At the r2SCAN level, BiAgSr in P63/mmc shows a DFT-r2SCAN OOH adsorption energy of 2.00 eV.
According to r2SCAN, Sc6S5 in C2/m has a DFT-r2SCAN OOH adsorption energy of 1.87 eV.
According to r2SCAN, the (100) surface of BiPdS in P213 (slab: large) has a DFT-r2SCAN OOH adsorption energy of 3.928 eV.